Simulation summary

## Sr2HfZrO6 [I4/m]
r2SCAN results
E_form: -3.69 eV per atom

## Ru7Pt [Im-3m]
PET-OMat-S (machine-learned potential) results
E_form: 0.59 eV per atom